Computed values

Formula; Symmetry; System; Theory; Computed min. direct gap [eV]
cubic CsO₄Cl; F4̄3m; (001) surface, 12.1 Å film; PBE0@PBE; 8.084
CsBiF6; R-3; (11-20) surface, 12.0 Å film; HSE06@PBE; 5.399